DFT results

We ran r2SCAN+rVV10 on triclinic As6 Se17 Ta49 (space group #1) and found that its density is 13.32 g/cm³, its energy above competing phases is 40 meV/atom, its cohesive energy is 7.04 eV/atom and its states at Fermi level is 0.42 per eV per atom.
We ran r²SCAN on orthorhombic Bi1 N12 Ni11 Zr36 (space group #25) and found that its volume is 16 Å³/atom.
We ran r²SCAN on monoclinic Nd2 O4 Pd1 (space group #14) (spin polarisation off) and found that its energy of formation is -2.8 eV/atom.
We ran r²SCAN on orthorhombic Ca1 Ge2 Ni1 (space group #63) and found that its volume is 18 Å³/atom.